At the r2SCAN+rVV10 level, 1T-TiSe2 (space group P-3m1) (-1.6% biaxial strain in the (0001) plane) shows a softest optical mode frequency at q = 0 (negative if unstable) of 144.0 cm-1.

At the PBE+D3(BJ) level, hexagonal Nb1 S4 W1 (space group P-6m2) (-1% biaxial strain in the (0001) plane) shows a softest optical mode frequency at q = 0 (negative if unstable) of 28.98 cm-1.

According to SevenNet-l3i5 (machine-learned potential), cubic Co3 Fe4 Pd1 (space group Im-3m) has a softest optical mode frequency at q = 0 (negative if unstable) of -73.06 cm-1.

At the PBE level, tetragonal cuprous aluminate (space group P4mm) shows a softest optical mode frequency at q = 0 (negative if unstable) of -311.7 cm-1.

According to PET-MAD-S 1.6 (machine-learned potential), RuCuAl (space group F-43m) (+3% biaxial strain in the (111) plane, other dimensions held) has a softest optical mode frequency at q = 0 (negative if unstable) of 174.2 cm-1.

At the MACE-MPA-0 (machine-learned potential) level, NiMoP2 (space group P63/mmc) (+2.4% uniaxial strain along [0001]) shows a softest optical mode frequency at q = 0 (negative if unstable) of 87.77 cm-1.

According to MACE-MPA-0 (machine-learned potential), orthorhombic Ga2 Ni2 Sc1 Ta1 (space group Pmc2_1) has a softest optical mode frequency at q = 0 (negative if unstable) of 44.23 cm-1.

According to PET-OMat-S (machine-learned potential), orthorhombic Co2 Mn2 N1 (space group Cmmm) has a softest optical mode frequency at q = 0 (negative if unstable) of 105.2 cm-1.

At the PET-OMat-S (machine-learned potential) level, Be4PdZn (space group F-43m) shows a softest optical mode frequency at q = 0 (negative if unstable) of 178.9 cm-1.

According to PBE, a nanosheet of nickel(II) bromide has a softest optical mode frequency at q = 0 (negative if unstable) of 98.28 cm-1.

At the MACE-MPA-0 (machine-learned potential) level, trigonal Al2 La2 O9 Y2 (space group P3m1) shows a softest optical mode frequency at q = 0 (negative if unstable) of -139.9 cm-1.

According to PBEsol, CoSe (space group P63/mmc) (at 2 GPa) has a softest optical mode frequency at q = 0 (negative if unstable) of 104.8 cm-1.

At the rVV10 level, hexagonal B3 N2 P1 (space group P6_3/mmc) shows a softest optical mode frequency at q = 0 (negative if unstable) of -369.9 cm-1.

At the PBEsol level, monoclinic ordered Cd0.25Zn0.75F2 (space group C2/m) shows a softest optical mode frequency at q = 0 (negative if unstable) of 52.60 cm-1, a mean electronic dielectric constant ε_∞ of 2.603 and a long-wavelength refractive index n_∞ averaged over polarisation directions of 1.613.

At the Stillinger-Weber (force field) level, tetragonal Cd2 S2 Se1 Zn1 (space group I-4m2) (+0.5% biaxial strain in the (001) plane) shows a softest optical mode frequency at q = 0 (negative if unstable) of 85.98 cm-1.

According to PET-OMat-S (machine-learned potential), orthorhombic Co2 Pd1 Pt1 (space group Pmmm) has a softest optical mode frequency at q = 0 (negative if unstable) of 91.17 cm-1.